Calculated properties

| formula | symmetry | system | functional | result |
|---|---|---|---|---|
| O2Pb | Pnnm | point defect F_O, 1 out of 16 | PBEsol | lattice parameter a 5.017 Å; length of lattice vector b 5.019 Å; unit-cell parameter c 3.443 Å; ⟨d⟩ from the doped site to its 3 NNs 2.345 Å; volumetric strain based on volume per atom 1.866 % |
| Sb2SnTe4 | R-3m | point defect Ru_Sn, 1 out of 4 | r2SCAN+rVV10 | lattice parameter a 4.324 Å; unit-cell parameter c 41.26 Å; ⟨d⟩ from the doped site to its 6 NNs 2.725 Å; volumetric strain based on volume per atom -2.360 % |
| GaZnZr4 | I422 | - | r2SCAN | lattice parameter a 6.914 Å; unit-cell parameter c 5.053 Å |
| Y3PSe2 | - | (10-10) film, about 14 Å thick ({211} on the underlying cubic axes) | PBEsol | lattice parameter a 3.995 Å; length of lattice vector b 9.861 Å; mean nearest-neighbour distance 2.746 Å; distance between the outermost atomic planes 12.73 Å |